With r²SCAN, we obtain for La12Ir5Pt2 in C2/m a volume of 31.2 Å^3/atom.

With r²SCAN, we obtain for KPu(AsO$_{4}$)$_{2}$ in C2/m a site-resolved magnetic moment (Pu) of 2.79 μ_B.

Calculations on Pd$_{5}$Pt$_{2}$ in C2/m with r²SCAN (remark: metallic, and in good metals electrons carry most of the heat) yield a ratio of bulk to shear moduli (K/G) of 3.48, a longitudinal elastic wave velocity (v$_{l}$) of 4.38 km s⁻¹, a shear wave velocity of 2.00 km s⁻¹, a Debye velocity of 2.25 km s⁻¹, a Debye temperature T$_{D}$ of 272 K and a κ$_{min}$ of 0.77 W/(m·K).

With r²SCAN, we obtain for LaTiIr$_{2}$Al in I$\bar{4}$m2 a formation enthalpy of -0.94 eV/atom.

Calculations on YMg$_{2}$Al$_{5}$ in I4/mmm with r²SCAN yield a free-carrier plasma energy without interband screening of 5.59 eV, a lowest principal unscreened plasma frequency of 5.50 eV, a lowest bulk plasmon energy of 14.29 eV, a −ε$_{1}$/ε$_{2}$ at 633 nm of 0.29, a solar-weighted absorptance of an optically thick sample of 28 % and a visible transmittance T$_{vis}$ at a film thickness of 10 nm of 12 %.

With r2SCAN+U, we obtain for PuOF in P4/nmm a d$_{NN}$(Pu–O) of 2.35 angstrom and a d$_{NN}$(Pu–F) of 2.57 angstrom.

Calculations on tetragonal SiS$_{2}$ with r2SCAN shifted to the HSE06 gap yield an ordinary index n$_{o}$ at 589 nm (E ⊥ c) of 2.35 and a c-axis refractive index at 589 nm of 2.29.

Calculations on Sr$_{4}$Ir$_{2}$Ga$_{3}$ in C2/m with r²SCAN yield a second-order elastic constant C$_{44}$ of 30.0 GPa, a second-order elastic constant C$_{55}$ of 23.1 GPa, a second-order elastic constant C$_{66}$ of 31.3 GPa, a second-order elastic constant C$_{15}$ of -2.1 GPa, a second-order elastic constant C$_{25}$ of -6.8 GPa and a second-order elastic constant C$_{35}$ of 8.5 GPa.

With r²SCAN, we obtain for Mg$_{2}$Ni$_{2}$In$_{3}$ in C2/m a free-carrier plasma energy without interband screening of 5.16 eV, a lowest principal unscreened plasma frequency of 4.06 eV, a lowest bulk plasmon energy of 12.58 eV, a −ε$_{1}$/ε$_{2}$ at 633 nm of 0.22, a solar-weighted absorptance of an optically thick sample of 37 % and a visible transmittance T$_{vis}$ at a film thickness of 10 nm of 22 %.

With HSE, we obtain for Na2Sn(PO4)2 in P-3 a computed direct gap E$_{g}$^dir of 5.98 eV, a computed SOC-corrected band gap of 5.82 eV and a computed E$_{g}$^dir (with SOC) of 5.98 eV.

With r2SCAN+rVV10, we obtain for HgPaSnI$_{6}$ in P$\bar{3}$1c a maximum spin moment within an atomic sphere of 1.04 μ_B.

Calculations on K$_{3}$ScCr$_{2}$Se$_{6}$ in C2/m with r²SCAN yield a formation enthalpy of -1.36 eV/atom.

With r2SCAN+rVV10, we obtain for AcTeBr in Pnma an energy separation between the two highest valence bands of 0.13 eV.

Calculations on CsRbF3 in Cm with r²SCAN yield an energy separation between the spin-up and spin-down valence-band maxima of 0.01 eV.

With r²SCAN, we obtain for CaBi2F11 in Ibam a volume of 15.8 Å^3/atom.

With HSE, we obtain for orthorhombic Bi$_{2}$Se$_{3}$ in Pnma a computed direct gap E$_{g}$^dir of 1.53 eV, a computed SOC-corrected band gap of 0.99 eV and a computed E$_{g}$^dir (with SOC) of 0.99 eV. Experiment gives Bi2Se3 (R-3m) a band gap of 0.29 eV. Experiment gives Bi2Se3 (tetradymite, R-3m) a band gap of 0.27 eV (298 K).